Relaxed structures from a DFT study of interstitial H near the interface of HfO2 on Ge(001)

They can include metastable forms and reference structures, such as a clean host or a free molecule. Learned potentials proposed many of the starting structures, and made any amorphous part.

A periodic cell (Ge88H5Hf37O86, charge -1), relaxed in r2SCAN:
216
Lattice="11.3521 0 0 0 11.3521 0 -0.0988 -0.4446 27.7928" pbc="T T T"
Ge 11.054 8.762 0.448
Ge 0.323 2.44 0.481
Ge 5.822 7.941 0.523
Ge 2.631 0.048 0.618
Ge 5.076 3.214 0.648
Ge 3.261 4.981 0.644
Ge 8.11 5.51 0.554
Ge 8.744 11.298 0.699
Ge 9.787 7.011 1.681
Ge 7.046 9.775 1.719
Ge 4.173 1.365 1.943
Ge 1.429 4.072 1.949
Ge 4.159 6.869 1.943
Ge 6.89 4.066 2.045
Ge 1.274 9.874 1.962
Ge 10.059 1.389 2.076
Ge 11.251 5.582 3.156
Ge 8.447 8.397 3.247
Ge 5.628 11.202 3.202
Ge 2.734 8.385 3.267
Ge 8.455 2.724 3.362
Ge 2.741 2.654 3.453
Ge 5.594 5.572 3.461
Ge 11.321 11.228 3.503
Ge 7.035 1.231 4.698
Ge 9.874 4.204 4.71
Ge 1.316 6.945 4.664
Ge 4.197 9.814 4.676
Ge 4.17 4.11 4.805
Ge 7.048 7.027 4.758
Ge 9.828 9.773 4.764
Ge 1.372 1.28 4.892
Ge 5.631 2.672 6.137
Ge 2.73 5.552 6.132
Ge 11.278 8.346 6.128
Ge 5.604 8.422 6.145
Ge 11.266 2.75 6.172
Ge 8.463 5.603 6.157
Ge 2.817 11.194 6.2
Ge 8.42 11.206 6.159
Ge 7.04 4.135 7.53
Ge 4.161 6.978 7.528
Ge 1.351 9.757 7.549
Ge 4.225 1.289 7.596
Ge 9.837 1.298 7.557
Ge 1.354 4.146 7.583
Ge 9.883 6.974 7.611
Ge 7.017 9.819 7.597
Ge 5.582 5.545 8.927
Ge 11.277 11.199 8.932
Ge 5.602 -0.133 9.017
Ge 2.796 2.732 8.988
Ge 8.454 2.75 8.97
Ge 11.292 5.526 9.006
Ge 2.749 8.351 8.982
Ge 8.473 8.429 9.004
Ge 1.348 1.267 10.316
Ge 7.013 6.969 10.315
Ge 7.023 1.338 10.358
Ge 9.915 4.096 10.432
Ge 4.19 4.18 10.44
Ge 1.342 6.936 10.425
Ge 4.152 9.779 10.385
Ge 9.904 9.832 10.462
Ge 8.473 5.609 11.716
Ge 5.583 8.347 11.75
Ge 2.707 -0.145 11.756
Ge 8.499 0.032 11.783
Ge -0.009 2.608 11.826
Ge 5.616 2.724 11.809
Ge 2.713 5.536 11.902
Ge -0.003 8.363 11.883
Ge 7.027 9.89 13.002
Ge 4.073 1.333 13.126
Ge 7.201 4.078 13.124
Ge 1.321 4.05 13.307
Ge 4.152 6.996 13.27
Ge 9.854 6.951 13.277
Ge 1.305 9.899 13.328
Ge 9.966 1.236 13.39
Ge 5.934 5.735 14.315
Ge 5.513 -0.148 14.352
Ge 9.074 3.244 14.534
Ge 10.784 5.041 14.462
Ge 8.354 8.524 14.496
Ge 3.122 8.814 14.616
Ge 10.559 10.457 14.605
Ge 2.705 2.57 14.741
O 6.868 7.278 14.689
O 4.392 10.045 15.205
H 6.313 0.549 15.469
O 4.008 3.26 15.654
O 1.782 1.517 15.824
H 11.194 5.301 15.9
H 0.527 0.279 16.137
O 5.954 5.32 16.052
O 8.671 3.08 16.249
O 3.126 5.71 16.172
O 8.033 8.892 16.229
O 2.693 8.493 16.267
O 11.192 10.936 16.318
O 8.568 6.01 16.688
Hf 6.742 7.216 16.826
O 0.218 7.826 16.887
Hf 4.202 4.462 17.301
O 5.064 8.061 17.266
O 4.419 0.724 17.397
Hf 2.006 6.82 17.357
O 8.289 0.558 17.523
O 5.908 3.089 17.479
Hf 7.612 4.269 17.496
Hf 4.229 9.858 17.482
O 2.264 10.648 17.499
Hf 2.506 1.277 17.793
O 2.471 3.32 17.925
O 0.394 5.627 17.925
O 6.215 10.405 17.878
Hf 6.338 1.194 18.006
Hf 0.611 9.555 17.981
Hf 9.989 6.843 18.078
Hf 8.264 9.929 18.16
O 10.004 8.903 18.339
O 6.043 5.648 18.394
O 7.765 7.798 18.549
O 0.52 1.256 18.635
Hf 9.782 1.582 18.661
O 3.056 5.646 18.75
O 10.529 3.542 18.922
O 1.987 8.236 18.874
O 8.047 2.736 18.987
O 8.545 5.296 19.005
Hf 1.071 4.151 19.133
O 9.754 -0.275 19.411
O 4.056 9.875 19.542
O 5.799 0.927 19.898
O 2.902 1.101 19.898
Hf 6.952 6.522 19.932
O 0.906 10.244 19.889
O 4.356 3.696 19.956
O 10.377 6.754 20.035
O 7.59 10.117 20.096
Hf 9.151 3.996 20.482
O 5.99 8.172 20.569
Hf 0.951 0.836 20.699
Hf 3.505 5.414 20.74
Hf 2.469 9.096 20.727
Hf 5.675 10.258 20.702
O 10.034 1.875 20.783
O 1.233 2.868 20.791
O 1.406 5.381 20.787
Hf 4.459 2.05 20.965
Hf 9.221 10.37 21.237
O 7.973 5.498 21.348
O 3.388 7.334 21.31
O 5.456 5.782 21.464
O 10.549 4.55 21.817
Hf 10.888 6.752 21.919
O 9.403 8.529 21.991
O 8.113 3.115 22.105
O 0.87 8.355 22.056
O 4.145 9.555 22.076
O 1.981 10.868 22.051
O 10.849 -0.149 22.215
O 5.379 0.34 22.331
Hf 5.142 7.732 22.398
O 8.226 0.252 22.464
O 3.199 1.784 22.534
Hf 1.064 4.01 22.499
O 3.096 4.443 22.509
O 5.38 3.156 22.625
Hf 6.796 4.569 22.735
Hf 9.574 1.86 22.817
O 6.737 9.273 22.793
O 0.263 2.158 23.28
Hf 3.572 -0.084 23.367
O 0.818 5.867 23.436
O 6.74 6.739 23.412
Hf 0.598 9.864 23.38
O 9.539 6.466 23.487
Hf 8.325 8.17 23.773
Hf 6.691 -0.223 23.915
Hf 3.818 3.262 23.995
O 4.559 7.504 24.338
O 2.405 9.798 24.291
O 9.466 3.387 24.448
O 10.337 9.062 24.432
O 1.795 3.718 24.585
O 9.38 0.931 24.675
O 7.278 4.63 24.706
O 4.937 10.466 24.715
O 2.997 1.411 24.944
O 6.797 1.573 24.917
O 0.322 -0.129 25.046
O 4.73 4.764 24.957
O 7.985 9.9 24.977
Hf 1.022 1.787 25.148
Hf 9.266 5.37 25.129
Hf 5.995 6.293 25.327
Hf 1.424 5.729 25.393
O 8.071 7.019 25.56
Hf 3.607 8.837 25.605
Hf 9.789 10.582 25.631
Hf 8.368 2.322 25.781
O 2.157 7.501 25.81
O 10.973 5.686 26.099
O 11.045 2.384 26.635
O 5.189 7.819 26.679
O 2.465 4.834 26.896
H 0.259 7.96 26.917
O 8.55 0.542 27.041
H 5.463 2.366 27.038
O 8.57 4.102 26.969
O 3.32 9.958 27.247
O 1.467 0.84 27.602
O 6.623 6.023 27.63
O 9.867 9.724 27.614

A periodic cell (Ge88H5Hf37O86, net moment 1 μB), relaxed in r2SCAN:
216
Lattice="11.3521 0 0 0 11.3521 0 -0.0988 -0.4446 27.7928" pbc="T T T"
Ge 11.089 8.76 0.444
Ge 0.333 2.447 0.457
Ge 8.147 5.514 0.536
Ge 5.865 7.946 0.512
Ge 2.646 0.079 0.595
Ge 5.114 3.218 0.635
Ge 3.301 4.974 0.623
Ge 8.783 11.277 0.69
Ge 9.815 7.018 1.67
Ge 7.075 9.781 1.713
Ge 4.197 1.379 1.926
Ge 1.447 4.089 1.915
Ge 4.182 6.881 1.911
Ge 1.297 9.902 1.945
Ge 6.921 4.08 2.029
Ge 10.084 1.393 2.058
Ge 11.28 5.598 3.139
Ge 2.766 8.408 3.237
Ge 8.476 8.405 3.235
Ge 5.654 11.218 3.183
Ge 8.486 2.738 3.341
Ge 2.762 2.674 3.426
Ge 5.618 5.59 3.436
Ge 0 11.25 3.494
Ge 1.345 6.97 4.636
Ge 7.063 1.249 4.675
Ge 9.904 4.219 4.688
Ge 7.069 7.041 4.741
Ge 4.224 9.832 4.654
Ge 9.857 9.792 4.741
Ge 4.191 4.131 4.778
Ge 1.402 1.309 4.88
Ge 5.657 2.696 6.107
Ge 2.756 5.579 6.105
Ge 8.491 5.619 6.133
Ge 5.628 8.445 6.128
Ge 11.312 8.375 6.102
Ge 8.448 11.222 6.133
Ge 11.296 2.781 6.161
Ge 2.853 11.22 6.179
Ge 9.87 1.309 7.525
Ge 7.063 4.153 7.505
Ge 4.178 7.006 7.506
Ge 1.385 9.788 7.526
Ge 4.263 1.314 7.575
Ge 1.38 4.19 7.57
Ge 9.909 7.008 7.571
Ge 7.044 9.842 7.575
Ge 11.313 -0.128 8.913
Ge 8.482 2.754 8.931
Ge 5.606 5.577 8.896
Ge 5.646 -0.103 9.004
Ge 2.824 2.758 8.954
Ge -0.031 5.596 8.985
Ge 2.778 8.39 8.971
Ge 8.502 8.451 8.975
Ge 1.381 1.306 10.292
Ge 7.032 7.001 10.284
Ge 7.082 1.348 10.359
Ge 9.935 4.129 10.351
Ge 4.21 4.213 10.397
Ge 1.345 7.025 10.432
Ge 4.193 9.812 10.373
Ge 9.929 9.854 10.433
Ge 2.715 -0.132 11.748
Ge 8.466 5.584 11.651
Ge 5.636 8.392 11.748
Ge 8.602 0.059 11.804
Ge -0.02 2.649 11.76
Ge 5.652 2.757 11.758
Ge 2.732 5.594 11.847
Ge -0.006 8.452 11.935
Ge 7.111 9.925 13.018
Ge 4.144 1.345 13.067
Ge 7.237 4.056 13.104
Ge 1.309 4.118 13.216
Ge 9.836 6.906 13.196
Ge 4.169 7.031 13.221
Ge 10.184 1.173 13.38
Ge 1.233 10.08 13.417
Ge 5.889 5.676 14.315
Ge 5.592 -0.087 14.35
Ge 10.785 5.045 14.446
Ge 9.13 3.179 14.522
Ge 8.279 8.363 14.466
Ge 2.799 2.706 14.587
Ge 3.173 8.921 14.574
O 6.784 7.248 14.709
O 4.468 10.11 15.191
H 1.353 0.888 15.315
Ge 10.757 9.377 15.442
H 6.345 0.663 15.467
O 1.814 1.622 15.749
O 3.952 3.347 15.678
H 11.225 5.404 15.853
O 5.889 5.285 16.056
O 8.594 3.04 16.204
O 2.889 8.538 16.245
O 8.061 8.769 16.231
O 3.064 5.799 16.287
O 0.347 8.283 16.527
O 8.493 5.93 16.7
O 10.4 10.561 16.753
Hf 6.663 7.173 16.855
Hf 1.947 7.042 17.345
O 4.346 0.7 17.442
Hf 4.099 4.505 17.378
O 5.063 8.076 17.39
O 5.816 3.041 17.514
Hf 7.505 4.171 17.464
Hf 4.206 9.881 17.464
O 2.121 10.676 17.458
O 8.266 0.576 17.666
O 6.253 10.406 17.737
Hf 2.453 1.269 17.936
O 2.324 3.336 17.923
O 0.291 5.903 17.861
Hf 6.301 1.136 18.022
Hf 8.38 9.892 18.047
Hf 9.734 6.636 18.253
Hf 0.369 9.887 18.261
O 5.858 5.631 18.39
O 7.715 7.734 18.568
O 10.059 8.577 18.563
O 0.477 1.15 18.662
Hf 9.782 1.569 18.711
O 2.855 5.688 18.806
O 10.518 3.591 18.864
O 1.826 8.347 18.921
O 8.063 2.76 19.011
O 8.309 5.252 18.997
Hf 1.009 4.349 19.113
O 9.903 10.899 19.332
O 4.076 9.904 19.538
O 5.77 0.917 19.912
O 2.889 1.134 19.933
O 4.281 3.739 19.949
Hf 6.787 6.483 19.939
O 7.616 10.163 19.995
O 0.99 10.407 20.073
O 10.209 6.152 20.176
Hf 9.158 4.1 20.489
O 5.964 8.185 20.568
O 1.248 2.988 20.701
Hf 2.5 9.155 20.738
Hf 5.722 10.267 20.727
O 10.069 1.791 20.761
Hf 3.431 5.443 20.789
Hf 0.961 0.949 20.912
O 1.3 5.482 20.898
Hf 4.463 2.087 20.975
Hf 9.22 10.345 21.206
O 7.873 5.504 21.344
O 3.374 7.37 21.307
O 5.378 5.794 21.497
O 9.41 8.495 21.915
O 10.496 4.324 21.999
Hf 10.972 6.688 21.954
O 0.862 8.341 22.027
O 8.091 3.129 22.079
O 4.156 9.585 22.083
O 10.835 -0.224 22.232
O 1.991 10.909 22.161
O 5.375 0.376 22.349
O 8.234 0.279 22.425
Hf 5.126 7.762 22.414
O 3.159 1.818 22.511
Hf 1.05 3.969 22.521
O 3.075 4.481 22.543
O 5.351 3.149 22.623
O 6.76 9.321 22.715
Hf 9.568 1.905 22.801
Hf 6.77 4.562 22.751
O 0.35 2.026 23.153
Hf 3.596 -0.069 23.411
O 6.75 6.777 23.392
Hf 0.617 9.832 23.392
O 0.806 5.839 23.475
O 9.574 6.458 23.454
Hf 8.351 8.164 23.715
Hf 6.721 -0.194 23.898
Hf 3.803 3.281 24.003
O 4.569 7.499 24.342
O 2.446 9.757 24.296
O 10.343 9.022 24.408
O 9.529 3.371 24.451
O 9.463 0.921 24.642
O 1.747 3.671 24.581
O 7.329 4.658 24.683
O 4.98 10.47 24.719
O 3.002 1.402 24.938
O 6.894 1.585 24.909
O 4.789 4.769 24.892
O 8.003 9.892 24.922
O 0.355 -0.191 25.065
Hf 1.016 1.729 25.133
Hf 9.299 5.368 25.11
Hf 6.043 6.314 25.317
Hf 1.436 5.706 25.427
O 8.111 7.029 25.519
Hf 3.626 8.823 25.626
Hf 9.797 10.548 25.607
Hf 8.471 2.292 25.808
O 2.191 7.466 25.847
O 10.988 5.676 26.128
O 11.013 2.342 26.605
O 5.24 7.834 26.666
O 2.538 4.759 26.842
O 8.602 4.102 26.948
H 0.303 7.956 26.921
O 8.587 0.504 27.016
H 5.488 2.379 27.019
O 3.336 9.972 27.238
O 1.497 0.876 27.553
O 6.667 6.033 27.602
O 9.889 9.701 27.592

A periodic cell (Ge88H5Hf37O86, charge +1), relaxed in r2SCAN:
216
Lattice="11.3521 0 0 0 11.3521 0 -0.0988 -0.4446 27.7928" pbc="T T T"
Ge 11.089 8.764 0.436
Ge 0.33 2.452 0.452
Ge 8.149 5.519 0.535
Ge 5.868 7.951 0.511
Ge 2.645 0.087 0.587
Ge 5.117 3.222 0.629
Ge 3.306 4.976 0.614
Ge 8.78 11.281 0.689
Ge 9.815 7.024 1.663
Ge 7.073 9.787 1.71
Ge 4.195 1.386 1.918
Ge 1.447 4.097 1.904
Ge 4.179 6.888 1.9
Ge 1.295 9.911 1.935
Ge 6.92 4.085 2.023
Ge 10.084 1.398 2.052
Ge 11.28 5.605 3.128
Ge 2.764 8.417 3.222
Ge 8.476 8.411 3.227
Ge 5.651 11.225 3.173
Ge 8.485 2.744 3.33
Ge 2.76 2.682 3.415
Ge 5.614 5.597 3.424
Ge 0 11.257 3.485
Ge 1.343 6.982 4.621
Ge 4.219 9.84 4.64
Ge 7.062 1.257 4.661
Ge 9.902 4.225 4.674
Ge 7.065 7.047 4.728
Ge 9.855 9.802 4.729
Ge 4.188 4.14 4.765
Ge 1.402 1.317 4.87
Ge 5.657 2.706 6.09
Ge 11.293 2.791 6.147
Ge 2.753 5.592 6.088
Ge 8.487 5.622 6.117
Ge 11.308 8.384 6.087
Ge 5.622 8.452 6.11
Ge 8.445 11.23 6.119
Ge 2.854 11.229 6.168
Ge 9.866 1.321 7.509
Ge 1.375 4.206 7.548
Ge 7.057 4.163 7.491
Ge 4.174 7.015 7.49
Ge 9.9 7.016 7.549
Ge 1.379 9.798 7.508
Ge 4.268 1.328 7.557
Ge 7.037 9.849 7.553
Ge 11.306 -0.118 8.897
Ge 2.829 2.781 8.924
Ge 8.48 2.765 8.922
Ge 5.601 5.588 8.886
Ge 5.654 -0.09 8.988
Ge 11.314 5.612 8.966
Ge 2.772 8.4 8.953
Ge 8.482 8.448 8.95
Ge 1.388 1.327 10.249
Ge 9.924 4.154 10.334
Ge 7.025 7.003 10.28
Ge 4.196 9.819 10.34
Ge 7.085 1.363 10.353
Ge 4.21 4.223 10.381
Ge 1.346 7.03 10.412
Ge 9.913 9.846 10.395
Ge 2.723 -0.104 11.705
Ge 0.01 2.688 11.722
Ge 8.456 5.591 11.665
Ge 5.622 8.409 11.738
Ge 8.589 0.027 11.791
Ge 5.643 2.761 11.751
Ge 2.722 5.603 11.838
Ge -0.034 8.452 11.906
Ge 7.079 9.934 13.027
Ge 4.126 1.361 13.057
Ge 7.217 4.054 13.101
Ge 1.313 4.132 13.222
Ge 9.833 6.92 13.207
Ge 4.135 7.065 13.198
Ge 10.182 1.214 13.285
Ge 1.177 10.14 13.312
Ge 5.838 5.672 14.334
Ge 5.564 -0.063 14.351
Ge 9.139 3.196 14.546
Ge 10.799 5.063 14.459
Ge 8.219 8.339 14.454
Ge 2.797 2.715 14.595
Ge 3.117 8.975 14.595
O 6.751 7.237 14.713
O 4.422 10.144 15.183
H 1.354 0.896 15.322
H 6.322 0.682 15.463
Ge 10.747 9.331 15.478
O 3.964 3.355 15.666
O 1.815 1.631 15.751
H 11.234 5.409 15.871
O 5.877 5.281 16.064
O 8.598 3.024 16.208
O 2.878 8.539 16.247
O 8.084 8.754 16.215
O 3.073 5.795 16.295
O 0.357 8.258 16.535
O 8.491 5.915 16.701
O 10.395 10.538 16.756
Hf 6.66 7.161 16.872
Hf 4.101 4.495 17.393
Hf 1.956 7.029 17.364
O 5.058 8.078 17.376
O 4.348 0.701 17.455
O 5.818 3.037 17.515
Hf 7.508 4.163 17.483
Hf 4.21 9.888 17.485
O 2.121 10.676 17.456
O 8.274 0.573 17.676
O 6.259 10.407 17.711
O 2.328 3.332 17.923
O 0.296 5.895 17.863
Hf 6.307 1.132 18.035
Hf 2.451 1.266 17.954
Hf 8.387 9.889 18.054
Hf 9.738 6.628 18.261
Hf 0.377 9.888 18.282
O 5.867 5.632 18.392
O 7.715 7.732 18.566
O 10.065 8.569 18.558
O 0.474 1.143 18.657
Hf 9.788 1.564 18.729
O 2.859 5.683 18.812
O 10.516 3.589 18.87
O 1.828 8.351 18.928
O 8.059 2.757 19.012
O 8.309 5.252 19.008
Hf 1.01 4.34 19.122
O 9.909 10.886 19.339
O 4.088 9.9 19.547
O 5.774 0.909 19.921
O 2.89 1.129 19.942
O 4.283 3.734 19.946
Hf 6.791 6.482 19.955
O 7.617 10.162 19.989
O 1.001 10.414 20.083
O 10.213 6.15 20.179
Hf 9.159 4.099 20.501
O 5.97 8.182 20.576
O 1.248 2.983 20.703
O 10.068 1.785 20.769
Hf 3.435 5.438 20.797
Hf 2.505 9.153 20.754
Hf 5.732 10.265 20.752
Hf 0.969 0.948 20.942
O 1.302 5.477 20.899
Hf 4.466 2.084 20.984
Hf 9.217 10.343 21.216
O 3.378 7.366 21.309
O 7.878 5.505 21.357
O 5.382 5.789 21.5
O 9.411 8.492 21.917
O 10.499 4.322 22.003
Hf 10.975 6.688 21.959
O 0.867 8.34 22.03
O 8.09 3.127 22.083
O 4.156 9.58 22.093
O 10.836 -0.234 22.236
O 1.994 10.903 22.175
O 8.231 0.279 22.429
O 5.372 0.377 22.36
Hf 5.125 7.759 22.423
O 3.153 1.816 22.512
Hf 1.052 3.967 22.526
O 3.077 4.477 22.546
O 5.351 3.144 22.625
O 6.761 9.327 22.711
Hf 9.566 1.904 22.809
Hf 6.769 4.557 22.761
O 0.353 2.018 23.148
Hf 3.597 -0.071 23.426
O 6.752 6.779 23.397
Hf 0.618 9.825 23.403
O 0.81 5.838 23.477
O 9.58 6.459 23.459
Hf 8.354 8.162 23.72
Hf 6.722 -0.191 23.91
Hf 3.804 3.278 24.009
O 4.566 7.493 24.347
O 2.447 9.754 24.306
O 10.343 9.019 24.414
O 9.534 3.37 24.451
O 9.459 0.919 24.645
O 1.744 3.666 24.58
O 7.336 4.657 24.689
O 4.983 10.467 24.727
O 3.005 1.401 24.944
O 6.893 1.59 24.912
O 4.8 4.767 24.883
O 8.002 9.888 24.924
O 0.354 -0.192 25.068
Hf 1.016 1.727 25.137
Hf 9.306 5.368 25.115
Hf 6.048 6.314 25.322
Hf 1.439 5.706 25.429
O 8.116 7.027 25.523
Hf 3.627 8.818 25.633
Hf 9.795 10.547 25.61
Hf 8.472 2.296 25.812
O 2.191 7.463 25.86
O 10.994 5.673 26.135
O 11.005 2.342 26.602
O 5.248 7.838 26.666
O 2.553 4.746 26.827
H 0.301 7.961 26.912
O 8.583 0.505 27.016
H 5.491 2.382 27.013
O 8.608 4.104 26.952
O 3.341 9.974 27.241
O 1.498 0.886 27.545
O 6.668 6.036 27.604
O 9.885 9.704 27.594

A periodic cell (Ge88H5Hf37O86, charge +1), relaxed in HSE06:
216
Lattice="11.3521 0 0 0 11.3521 0 -0.0988 -0.4446 27.7928" pbc="T T T"
Ge 0.394 2.411 0.526
Ge 8.219 5.498 0.54
Ge 5.926 7.91 0.499
Ge 11.157 8.722 0.512
Ge 2.69 0.032 0.625
Ge 3.348 4.979 0.611
Ge 5.158 3.208 0.662
Ge 8.85 11.241 0.706
Ge 9.867 6.989 1.719
Ge 7.122 9.757 1.726
Ge 4.244 1.353 1.942
Ge 1.508 4.086 1.934
Ge 4.246 6.863 1.933
Ge 6.983 4.071 2.043
Ge 1.354 9.879 2.01
Ge 10.13 1.359 2.106
Ge 11.335 5.579 3.178
Ge 5.708 11.201 3.206
Ge 2.829 8.382 3.278
Ge 8.52 8.39 3.265
Ge 2.822 2.667 3.444
Ge 8.531 2.72 3.372
Ge 5.678 5.574 3.459
Ge 0.056 11.234 3.548
Ge 7.108 1.235 4.709
Ge 9.953 4.203 4.725
Ge 1.398 6.953 4.678
Ge 4.278 9.82 4.691
Ge 4.247 4.119 4.806
Ge 7.115 7.03 4.778
Ge 9.9 9.777 4.779
Ge 1.461 1.308 4.915
Ge 5.703 2.683 6.143
Ge 2.811 5.566 6.144
Ge 0.001 8.358 6.14
Ge -0.004 2.772 6.197
Ge 8.537 5.607 6.172
Ge 5.678 8.436 6.169
Ge 2.905 11.211 6.219
Ge 8.502 11.22 6.171
Ge 7.104 4.143 7.545
Ge 4.314 1.307 7.622
Ge 9.914 1.319 7.572
Ge 1.43 4.18 7.607
Ge 4.224 7 7.553
Ge 9.948 6.998 7.622
Ge 1.419 9.78 7.562
Ge 7.099 9.838 7.609
Ge 5.652 5.567 8.941
Ge -0.009 -0.133 8.952
Ge 5.72 -0.102 9.041
Ge 2.87 2.754 8.997
Ge 8.53 2.769 8.986
Ge 0.012 5.578 9.022
Ge 2.811 8.384 9.008
Ge 8.535 8.448 9.027
Ge 1.411 1.302 10.326
Ge 7.064 6.997 10.344
Ge 7.154 1.347 10.418
Ge 4.259 4.202 10.447
Ge 9.963 4.159 10.429
Ge 4.246 9.821 10.378
Ge 1.379 6.999 10.468
Ge 9.961 9.86 10.487
Ge 2.819 -0.089 11.735
Ge 0.027 2.67 11.795
Ge 5.735 2.769 11.8
Ge 8.535 5.662 11.756
Ge 5.63 8.374 11.775
Ge 8.597 0.013 11.894
Ge 2.76 5.565 11.887
Ge 0.008 8.423 11.943
Ge 4.229 1.367 13.106
Ge 7.056 9.903 13.081
Ge 7.269 4.123 13.165
Ge 1.33 4.114 13.279
Ge 4.17 7.005 13.267
Ge 1.476 9.894 13.265
Ge 10.059 1.351 13.42
Ge 9.893 6.998 13.355
Ge 5.889 5.7 14.331
Ge 5.49 -0.189 14.427
Ge 10.835 5.087 14.527
Ge 2.674 2.509 14.586
Ge 9.118 3.307 14.594
Ge 8.198 8.38 14.574
O 6.749 7.274 14.75
Ge 3.137 8.769 14.664
Ge 0.316 0.045 14.808
O 4.326 10.044 15.244
O 1.726 1.118 15.281
H 6.269 0.491 15.556
H 11.248 5.335 15.972
O 5.774 5.288 16.05
O 3.342 2.905 16.156
O 10.938 10.643 16.18
O 8.69 3.052 16.339
O 2.502 8.559 16.278
O 8.011 8.834 16.294
O 2.886 5.725 16.358
O 8.354 5.971 16.707
Hf 6.526 7.208 16.898
H 0.284 2.785 17.046
O 11.231 7.98 17.105
O 7.889 0.53 17.243
O 0.104 1.848 17.184
O 4.915 8.184 17.24
O 4.249 0.631 17.341
O 5.642 3.11 17.479
Hf 7.358 4.293 17.467
Hf 3.839 4.479 17.547
Hf 1.723 6.966 17.453
Hf 2.378 1.435 17.614
Hf 3.928 9.897 17.589
O 1.956 10.832 17.598
Hf 9.491 1.737 17.945
O 0.145 5.673 17.872
Hf 6.118 1.21 17.993
Hf 0.181 9.827 18.022
O 2.022 3.436 18.141
Hf 8.121 9.98 18.139
Hf 9.735 6.915 18.173
O 6.053 10.374 18.261
O 5.827 5.707 18.39
O 9.863 -0.11 18.614
O 7.643 7.747 18.553
O 7.851 2.625 18.855
O 2.742 5.803 18.876
O 1.77 8.48 18.885
O 9.8 8.913 18.919
O 10.327 3.366 19.005
O 8.279 5.178 19.02
Hf 0.697 4.363 19.337
O 3.919 9.967 19.59
O 2.609 1.231 19.68
O 4.125 3.834 19.793
O 5.582 1.038 19.886
Hf 6.796 6.451 19.984
O 10.216 6.467 20.029
O 7.79 10.404 20.109
O 0.465 10.525 20.069
Hf 8.922 3.843 20.496
O 6.032 8.216 20.552
Hf 5.748 10.3 20.59
Hf 2.399 9.143 20.748
Hf 4.193 2.14 20.793
O 1.148 2.972 20.812
Hf 3.329 5.5 20.817
O 10.176 1.368 20.918
Hf 9.706 10.406 20.887
O 1.208 5.55 20.978
Hf 0.963 0.955 21.185
O 7.748 5.295 21.348
O 3.342 7.425 21.289
O 5.301 5.806 21.453
O 10.409 4.391 21.714
Hf 10.862 6.752 21.865
O 9.501 8.591 21.885
O 0.868 8.29 22.011
O 4.211 9.585 22.007
O 8.034 2.94 22.122
O 2.013 10.743 22.089
O 5.449 0.315 22.314
O 3.024 1.663 22.356
O 5.194 3.069 22.445
Hf 5.149 7.786 22.407
O 8.395 0.025 22.49
O 2.912 4.381 22.465
O 10.919 10.984 22.503
Hf 0.863 4.007 22.59
Hf 9.488 1.638 22.837
Hf 6.636 4.442 22.811
O 6.733 9.22 22.815
O 0.348 1.98 23.117
Hf 3.669 -0.16 23.338
O 9.482 6.451 23.341
O 6.749 6.712 23.321
O 0.631 5.818 23.538
Hf 0.674 9.659 23.509
Hf 8.391 8.216 23.637
Hf 6.786 -0.252 23.824
Hf 3.693 3.214 23.891
O 2.576 9.671 24.228
O 4.604 7.473 24.333
O 9.697 3.412 24.447
O 10.402 8.886 24.496
O 1.683 3.653 24.595
O 4.916 4.671 24.556
O 7.342 1.534 24.719
O 7.401 4.633 24.671
O 5.015 10.505 24.728
O 9.908 0.954 24.792
O 2.922 1.378 24.8
O 8.109 9.911 24.911
Hf 9.334 5.399 25.033
Hf 0.89 1.619 25.093
O 0.526 -0.39 25.209
Hf 6.116 6.296 25.238
O 8.09 7.039 25.449
Hf 1.393 5.695 25.452
Hf 3.671 8.786 25.638
Hf 9.885 10.459 25.654
Hf 8.756 2.301 25.847
O 2.177 7.468 25.775
O 10.961 5.71 26.177
O 11.046 2.326 26.694
O 5.271 7.76 26.66
O 2.654 4.829 26.813
O 8.683 0.447 27.03
H 5.533 2.37 27.043
O 8.667 4.104 26.951
H 0.42 7.913 27.015
O 3.352 9.922 27.257
O 1.53 0.835 27.641
O 6.757 6.026 27.622
O 9.949 9.637 27.644
